dissociative electron capture by gaseous SiH2Br to give SiH2 + Br⁻ | ωB97M-V//ωB97X-D3(BJ) (remark: not checked against measurements) | Eth (thermochemical, 0 K) -0.39 eV
dissociative electron capture by gaseous InH2Cl to give InHCl + H⁻ | ωB97M-V//ωB97X-D3(BJ) (remark: not checked against measurements) | Eth (thermochemical, 0 K) 2.20 eV
dissociative electron capture by gaseous SiFClI2 to give SiFI2 + Cl⁻ | B2GP-PLYP-D3(BJ)//ωB97X-D3(BJ) (remark: not checked against measurements) | Eth (thermochemical, 0 K) 0.95 eV
the gas-phase dissociative electron attachment e⁻ + TeO(OH) → Te(OH)⁻ + O | CCSD(T)//ωB97X-D3(BJ) (remark: not checked against measurements) | Eth (thermochemical, 0 K) 2.04 eV
gas-phase dissociative electron attachment e⁻ + GeF4(NHMe2) → GeF4⁻ + HNMe2 | r²SCAN-D4//ωB97X-D3(BJ) (remark: not checked against measurements) | Eth (thermochemical, 0 K) -0.52 eV
the gas-phase ion-pair formation e⁻ + ZrCl(NH2)3 → Zr(NH2)3⁺ + Cl⁻ + e⁻ | PBE0-D3(BJ)//ωB97X-D3(BJ) (remark: not checked against measurements) | Eth (thermochemical, 0 K) 7.37 eV
the gas-phase dissociative ionization e⁻ + InCl2(OCH2CF3) → InCl2⁺ + OCH2CF3 + 2 e⁻ | ωB97M-V//ωB97X-D3(BJ) (remark: not checked against measurements) | Eth (thermochemical, 0 K) 11.23 eV
the gas-phase dissociative ionization e⁻ + BCl(OH) → B(OH)⁺ + Cl + 2 e⁻ | ωB97M-V//ωB97X-D3(BJ) (remark: not checked against measurements) | Eth (thermochemical, 0 K) 12.75 eV